Simulation summary

* BiInSb2Te6 (space group R3m), at 2 GPa: PBE+D3(BJ) relative volume change -4.356 %